DFT results

| Formula | Space group | System | Functional | Remark | Result |
|---|---|---|---|---|---|
| Cu | Fm-3m | isolated 0.76 nm thick (110) slab, 6 atomic layers, 300 K, current along [001] | PBEsol on rescaled r2SCAN geometries | not checked against measurements | ballistic conductance per unit width 10.3 G₀/nm; specific ballistic conductance G_b/A 1.06 ×10¹⁵ S/m²; ballistic conductance per area normalized to the bulk value 0.947; fraction of bulk conductivity at the same constant scattering time 0.772 |
| Al3Sc | Pm-3m | free-standing 2.36 nm thick (111) film, 10 atomic layers, 300 K, current along [1-21] | RPBE on rescaled r2SCAN geometries | not checked against measurements | G_ball/W (ΔE_F = -0.2 eV) 12.8 G₀/nm; G_ball/W (ΔE_F = -0.1 eV) 11.8 G₀/nm; G_ball/W (ΔE_F = +0.1 eV) 10.7 G₀/nm; G_ball/W (ΔE_F = +0.2 eV) 10.3 G₀/nm |
| Mo | Im-3m | isolated 0.95 nm thick (100) slab, 6 atomic layers, 300 K, current along [001] | PBEsol + non-self-consistent spin-orbit coupling on rescaled r2SCAN geometries | not checked against measurements | ballistic conductance per unit width 11.6 G₀/nm; specific ballistic conductance G_b/A 0.957 ×10¹⁵ S/m²; ballistic conductance per area normalized to the bulk value 0.739; fraction of bulk conductivity at the same constant scattering time 0.394 |
| MoP | P-6m2 | isolated 1.11 nm thick (0001) slab, 7 atomic layers, both faces Mo-terminated, with 5.5 N atoms/nm² adsorbed in an ordered layer on the top face, 300 K, current along [11-20] | RPBE on rescaled r2SCAN geometries | not checked against measurements | G_ball/W (ΔE_F = -0.2 eV) 7.16 G₀/nm; G_ball/W (ΔE_F = -0.1 eV) 6.96 G₀/nm; G_ball/W (ΔE_F = +0.1 eV) 6.03 G₀/nm; G_ball/W (ΔE_F = +0.2 eV) 4.96 G₀/nm |
| Ru | P63/mmc | isolated 2.99 nm thick (0001) slab, 14 atomic layers, 300 K, current along [11-20] | PBEsol + non-self-consistent spin-orbit coupling on rescaled r2SCAN geometries | not checked against measurements | G_ball/W (ΔE_F = -0.2 eV) 56.2 G₀/nm; G_ball/W (ΔE_F = -0.1 eV) 55.9 G₀/nm; G_ball/W (ΔE_F = +0.1 eV) 58.9 G₀/nm; G_ball/W (ΔE_F = +0.2 eV) 59.4 G₀/nm |
| CoSi2 | Fm-3m | isolated 1.13 nm thick (110) slab, 6 atomic layers, 300 K, current along [001] | PBEsol on rescaled r2SCAN geometries | not checked against measurements | G_ball/W (ΔE_F = -0.2 eV) 6.31 G₀/nm; G_ball/W (ΔE_F = -0.1 eV) 5.45 G₀/nm; G_ball/W (ΔE_F = +0.1 eV) 7.02 G₀/nm; G_ball/W (ΔE_F = +0.2 eV) 8.39 G₀/nm |
| ZrN | Fm-3m | isolated 1.37 nm thick (100) slab, 6 atomic layers, 300 K, current along [001] | PBEsol + non-self-consistent spin-orbit coupling on rescaled r2SCAN geometries | not checked against measurements | ballistic conductance per unit width 15.2 G₀/nm; specific ballistic conductance G_b/A 0.861 ×10¹⁵ S/m²; ballistic conductance per area normalized to the bulk value 0.818; fraction of bulk conductivity at the same constant scattering time 0.761 |
| Au | Fm-3m | isolated 0.41 nm thick (100) slab, 2 atomic layers, 300 K, current along [011] | PBEsol + non-self-consistent spin-orbit coupling on rescaled r2SCAN geometries | not checked against measurements | ballistic conductance per unit width 5.37 G₀/nm; specific ballistic conductance G_b/A 1.02 ×10¹⁵ S/m²; ballistic conductance per area normalized to the bulk value 1.11; fraction of bulk conductivity at the same constant scattering time 1.15 |
| CuAl2 | I4/mcm | free-standing 0.57 nm thick (110) film, 5 atomic layers, both faces Al-terminated and cut 1.35 Å above the next Al layer, with 4.9 O atoms/nm² adsorbed in an ordered layer on the top face, 300 K, current along [1-1-1] | PBEsol on rescaled r2SCAN geometries | not checked against measurements | G_ball/W (ΔE_F = -0.2 eV) 1.91 G₀/nm; G_ball/W (ΔE_F = -0.1 eV) 2.27 G₀/nm; G_ball/W (ΔE_F = +0.1 eV) 3.85 G₀/nm; G_ball/W (ΔE_F = +0.2 eV) 4.55 G₀/nm |
| WC | P-6m2 | isolated 0.73 nm thick (11-20) slab, 5 atomic layers, 300 K, current along [1-100] | PBEsol on rescaled r2SCAN geometries | not checked against measurements; functionals differ widely on its moments | ballistic conductance per unit width 3.04 G₀/nm; specific ballistic conductance G_b/A 0.325 ×10¹⁵ S/m²; ballistic conductance per area normalized to the bulk value 1.07; fraction of bulk conductivity at the same constant scattering time 0.586 |
| Ir | Fm-3m | isolated 0.67 nm thick (111) slab, 3 atomic layers, 300 K, current along [10-1] | PBEsol on rescaled r2SCAN geometries | not checked against measurements | G_ball/W (ΔE_F = -0.2 eV) 18.7 G₀/nm; G_ball/W (ΔE_F = -0.1 eV) 18.4 G₀/nm; G_ball/W (ΔE_F = +0.1 eV) 17.9 G₀/nm; G_ball/W (ΔE_F = +0.2 eV) 17.4 G₀/nm |
| NiSi | Pnma | isolated 0.84 nm thick (001) slab, 12 atomic layers, both faces Si-terminated and cut 0.59 Å above the next Ni layer, 300 K, current along [010] | PBEsol on rescaled r2SCAN geometries | not checked against measurements; a slightly lower magnetic state may exist | G_ball/W (ΔE_F = -0.2 eV) 6.61 G₀/nm; G_ball/W (ΔE_F = -0.1 eV) 6.67 G₀/nm; G_ball/W (ΔE_F = +0.1 eV) 7.60 G₀/nm; G_ball/W (ΔE_F = +0.2 eV) 6.99 G₀/nm |
| PtSi | Pnma | isolated 0.9 nm thick (010) slab, 5 atomic layers, 300 K, current along [100] | DFT-r2SCAN | not checked against measurements | ballistic conductance per unit width 4.50 G₀/nm; specific ballistic conductance G_b/A 0.386 ×10¹⁵ S/m²; ballistic conductance per area normalized to the bulk value 0.846; fraction of bulk conductivity at the same constant scattering time 0.549 |
| NbAs | I41md | free-standing 0.69 nm thick (100) film, 4 atomic layers, 300 K, current along [010] | PBEsol on rescaled r2SCAN geometries | not checked against measurements; a slightly lower magnetic state may exist | G_ball/W (ΔE_F = -0.2 eV) 3.70 G₀/nm; G_ball/W (ΔE_F = -0.1 eV) 4.51 G₀/nm; G_ball/W (ΔE_F = +0.1 eV) 3.22 G₀/nm; G_ball/W (ΔE_F = +0.2 eV) 3.23 G₀/nm |
| TiAl | P4/mmm | isolated 0.7 nm thick (110) slab, indices of the four-atom cell, 5 atomic layers, both faces Al-terminated, 300 K, current along [001] | PBEsol on rescaled r2SCAN geometries | not checked against measurements; functionals differ widely on its moments | G_ball/W (ΔE_F = -0.2 eV) 3.87 G₀/nm; G_ball/W (ΔE_F = -0.1 eV) 4.23 G₀/nm; G_ball/W (ΔE_F = +0.1 eV) 6.47 G₀/nm; G_ball/W (ΔE_F = +0.2 eV) 7.17 G₀/nm |
| NiAl | Pm-3m | isolated 0.74 nm thick (111) slab, 9 atomic layers, both faces Al-terminated, 300 K, current along [10-1] | PBEsol on rescaled r2SCAN geometries | not checked against measurements | ballistic conductance per unit width 9.69 G₀/nm; specific ballistic conductance G_b/A 1.01 ×10¹⁵ S/m²; ballistic conductance per area normalized to the bulk value 0.979; fraction of bulk conductivity at the same constant scattering time 0.718 |
| WSi2 | I4/mmm | isolated 1.82 nm thick (110) slab, 8 atomic layers, 300 K, current along [1-1-1] | PBEsol + non-self-consistent spin-orbit coupling on rescaled r2SCAN geometries | not checked against measurements | G_ball/W (ΔE_F = -0.2 eV) 9.35 G₀/nm; G_ball/W (ΔE_F = -0.1 eV) 7.80 G₀/nm; G_ball/W (ΔE_F = +0.1 eV) 7.07 G₀/nm; G_ball/W (ΔE_F = +0.2 eV) 6.53 G₀/nm |
| CoSi | P213 | isolated 0.66 nm thick (100) slab, 12 atomic layers, both faces Co/Si-terminated and cut 0.87 Å above the next Co/Si layer, with 5.2 N atoms/nm² adsorbed in an ordered layer on the top face, 300 K, current along the less conductive in-plane <100> axis | PBEsol on rescaled r2SCAN geometries | not checked against measurements; functionals differ widely on its moments | G_ball/W (ΔE_F = -0.2 eV) 1.03 G₀/nm; G_ball/W (ΔE_F = -0.1 eV) 2.44 G₀/nm; G_ball/W (ΔE_F = +0.1 eV) 2.21 G₀/nm; G_ball/W (ΔE_F = +0.2 eV) 2.32 G₀/nm |
| Ag | Fm-3m | isolated 4.98 nm thick (111) slab, 21 atomic layers, 300 K, current along [1-21] | RPBE on rescaled r2SCAN geometries | not checked against measurements | ballistic conductance per unit width 52.9 G₀/nm; specific ballistic conductance G_b/A 0.804 ×10¹⁵ S/m²; ballistic conductance per area normalized to the bulk value 0.969; fraction of bulk conductivity at the same constant scattering time 0.953 |
| MoSi2 | I4/mmm | isolated 0.78 nm thick (001) slab, 6 atomic layers, both faces Si-terminated and cut 1.29 Å above the next Mo layer, 300 K, current along [110] | DFT-r2SCAN | not checked against measurements; very sensitive to the Fermi level | ballistic conductance per unit width 3.27 G₀/nm; specific ballistic conductance G_b/A 0.324 ×10¹⁵ S/m²; ballistic conductance per area normalized to the bulk value 2.88; fraction of bulk conductivity at the same constant scattering time 2.28 |
| Al | Fm-3m | isolated 0.23 nm thick (111) slab, 1 atomic layer, 300 K, current along [1-21] | PBEsol on rescaled r2SCAN geometries | not checked against measurements | G_ball/W (ΔE_F = -0.2 eV) 6.23 G₀/nm; G_ball/W (ΔE_F = -0.1 eV) 6.49 G₀/nm; G_ball/W (ΔE_F = +0.1 eV) 6.57 G₀/nm; G_ball/W (ΔE_F = +0.2 eV) 6.52 G₀/nm |
| CoAl | Pm-3m | isolated 0.8 nm thick (110) slab, 4 atomic layers, with 8.9 H atoms/nm² adsorbed in an ordered layer on the top face, 300 K, current along [1-10] | DFT-PBEsol | not checked against measurements | ballistic conductance per unit width 5.49 G₀/nm; specific ballistic conductance G_b/A 0.532 ×10¹⁵ S/m²; ballistic conductance per area normalized to the bulk value 1.22; fraction of bulk conductivity at the same constant scattering time 0.959; ballistic conductance ratio G/G_clean (same crystallographic direction) 0.952 |
| RhAl | Pm-3m | isolated 4 nm thick (110) slab, 19 atomic layers, 300 K, current along [001] | PBEsol on rescaled r2SCAN geometries | not checked against measurements | G_ball/W (ΔE_F = -0.2 eV) 22.6 G₀/nm; G_ball/W (ΔE_F = -0.1 eV) 24.0 G₀/nm; G_ball/W (ΔE_F = +0.1 eV) 26.7 G₀/nm; G_ball/W (ΔE_F = +0.2 eV) 30.7 G₀/nm |
| IrAl | Pm-3m | isolated 0.64 nm thick (110) slab, 3 atomic layers, with 7.9 N atoms/nm² adsorbed in an ordered layer on the top face, 300 K, current along [1-10] | DFT-r2SCAN | not checked against measurements; the adsorbed layer is unstable against desorbing as molecules | G_ball/W (ΔE_F = -0.2 eV) 6.30 G₀/nm; G_ball/W (ΔE_F = -0.1 eV) 6.04 G₀/nm; G_ball/W (ΔE_F = +0.1 eV) 4.68 G₀/nm; G_ball/W (ΔE_F = +0.2 eV) 3.99 G₀/nm |
| RhSi | Pnma | isolated 0.31 nm thick (010) slab, 2 atomic layers, 300 K, current along [001] | PBEsol on rescaled r2SCAN geometries | not checked against measurements; very sensitive to the Fermi level | G_ball/W (ΔE_F = -0.2 eV) 3.87 G₀/nm; G_ball/W (ΔE_F = -0.1 eV) 3.62 G₀/nm; G_ball/W (ΔE_F = +0.1 eV) 2.05 G₀/nm; G_ball/W (ΔE_F = +0.2 eV) 2.56 G₀/nm |
| Os | P63/mmc | isolated 4.97 nm thick (0001) slab, 23 atomic layers, 300 K, current along [11-20] | PBEsol on rescaled r2SCAN geometries | not checked against measurements | ballistic conductance per unit width 79.0 G₀/nm; specific ballistic conductance G_b/A 1.24 ×10¹⁵ S/m²; ballistic conductance per area normalized to the bulk value 1.04; fraction of bulk conductivity at the same constant scattering time 0.984 |
| Rh | Fm-3m | isolated 0.66 nm thick (111) slab, 3 atomic layers, with 8 O atoms/nm² adsorbed in an ordered layer on the top face, 300 K, current along [10-1] | PBEsol on rescaled r2SCAN geometries | not checked against measurements; functionals differ widely on its moments | ballistic conductance per unit width 12.4 G₀/nm; specific ballistic conductance G_b/A 1.47 ×10¹⁵ S/m²; ballistic conductance per area normalized to the bulk value 0.633; fraction of bulk conductivity at the same constant scattering time 0.356; percentage of ballistic conductance carried by majority-spin electrons 51 %; ballistic conductance ratio G/G_clean (same crystallographic direction) 0.695 |
| Nb | Im-3m | isolated 0.5 nm thick (100) slab, 3 atomic layers, 300 K, current along [011] | PBEsol + non-self-consistent spin-orbit coupling on rescaled r2SCAN geometries | not checked against measurements | ballistic conductance per unit width 7.38 G₀/nm; specific ballistic conductance G_b/A 1.16 ×10¹⁵ S/m²; ballistic conductance per area normalized to the bulk value 0.606; fraction of bulk conductivity at the same constant scattering time 0.509 |
| RuSi | Pm-3m | isolated 0.42 nm thick (111) slab, 5 atomic layers, both faces Si-terminated, 300 K, current along [10-1] | PBEsol on rescaled r2SCAN geometries | not checked against measurements | G_ball/W (ΔE_F = -0.2 eV) 3.91 G₀/nm; G_ball/W (ΔE_F = -0.1 eV) 4.18 G₀/nm; G_ball/W (ΔE_F = +0.1 eV) 5.09 G₀/nm; G_ball/W (ΔE_F = +0.2 eV) 3.95 G₀/nm |
| Ta | Im-3m | isolated 1.16 nm thick (100) slab, 7 atomic layers, 300 K, current along [011] | RPBE on rescaled r2SCAN geometries | not checked against measurements | G_ball/W (ΔE_F = -0.2 eV) 17.4 G₀/nm; G_ball/W (ΔE_F = -0.1 eV) 16.4 G₀/nm; G_ball/W (ΔE_F = +0.1 eV) 13.0 G₀/nm; G_ball/W (ΔE_F = +0.2 eV) 11.8 G₀/nm |
| NiSi2 | Fm-3m | free-standing 1.24 nm thick (111) film, 12 atomic layers, both faces Si-terminated and cut 0.78 Å above the next Ni layer, with 8 Cl atoms/nm² adsorbed in an ordered layer on the top face, 300 K, current along [1-21] | DFT-r2SCAN | not checked against measurements | G_ball/W (ΔE_F = -0.2 eV) 7.84 G₀/nm; G_ball/W (ΔE_F = -0.1 eV) 7.58 G₀/nm; G_ball/W (ΔE_F = +0.1 eV) 7.47 G₀/nm; G_ball/W (ΔE_F = +0.2 eV) 8.45 G₀/nm |
| TaP | I41md | isolated 1.14 nm thick (001) slab, 8 atomic layers, unlike faces with the top one Ta-terminated, 300 K, current along the less conductive in-plane <100> axis | RPBE on rescaled r2SCAN geometries | not checked against measurements; functionals differ widely on its moments | G_ball/W (ΔE_F = -0.2 eV) 6.26 G₀/nm; G_ball/W (ΔE_F = -0.1 eV) 6.04 G₀/nm; G_ball/W (ΔE_F = +0.1 eV) 5.34 G₀/nm; G_ball/W (ΔE_F = +0.2 eV) 4.33 G₀/nm |